First-principles data

1. cubic Hf2CoCu (Fm-3m, no. 225): r²SCAN ΔH_f -0.24 eV per atom
2. monoclinic MnBrCl (P2/m, no. 10): r2SCAN+rVV10 ΔH_f -1.44 eV per atom
3. cubic GaRhCl6 (P4_332, no. 212): r²SCAN ΔH_f -1.09 eV per atom
4. tetragonal NbOCl2F (P-42_1m, no. 113): r2SCAN+rVV10 ΔH_f -2.38 eV per atom
5. monoclinic TiTaSe4 (Cm, no. 8): r2SCAN+rVV10 ΔH_f -1.05 eV per atom
6. tetragonal SrYScO4 (P4_122, no. 91): r²SCAN ΔH_f -3.59 eV per atom
7. monoclinic Rb3BiZrO6 (C2, no. 5): r2SCAN+rVV10 ΔH_f -2.00 eV per atom
8. layered perovskite NaYTiO4 (Pbcm, no. 57): r²SCAN ΔH_f -3.26 eV per atom
9. tetragonal Er2NiSb2 (P-4m2, no. 115): r²SCAN ΔH_f -1.11 eV per atom
10. monoclinic Ba2InN (P2_1/m, no. 11): r2SCAN+rVV10 ΔH_f -0.61 eV per atom
11. trigonal Pb2Cd(BO3)2 (P-3, no. 147): vdW-DF3-opt2 ΔH_f -1.84 eV per atom
12. rhombohedral KCu3Se2 (R3m, no. 160): r²SCAN ΔH_f -0.42 eV per atom
13. cubic Ba4Bi3 (I-43d, no. 220): GGA-PBE ΔH_f -0.95 eV per atom
14. rhombohedral KScS2 (R-3m, no. 166): GGA-PBE ΔH_f -1.77 eV per atom
15. orthorhombic NdLuNi2C4 (Amm2, no. 38): r²SCAN ΔH_f -0.39 eV per atom
16. orthorhombic Na3VOS3 (Cmc2_1, no. 36): r²SCAN ΔH_f -1.57 eV per atom
17. orthorhombic AcRu2B2 (Fddd, no. 70): r²SCAN ΔH_f -0.53 eV per atom
18. CsSiHSe (C2/m): r2SCAN+rVV10 ΔH_f -0.72 eV per atom
19. tetragonal ThZr3Bi (I4/mmm, no. 139): r2SCAN+rVV10 ΔH_f -0.32 eV per atom
20. InAlS2 (P21/c): r2SCAN+rVV10 ΔH_f -0.90 eV per atom
21. Pd3Tl (Pm-3m): GGA-PBE ΔH_f -0.17 eV per atom
22. tetragonal PbTi2SnO6 (P4mm, no. 99): r2SCAN+rVV10 ΔH_f -2.56 eV per atom
23. orthorhombic Ac2Pd2Hg (Cmmm, no. 65): r2SCAN+rVV10 ΔH_f -0.80 eV per atom
24. Ru2B4H (P-6m2), no spin: r²SCAN ΔH_f -0.04 eV per atom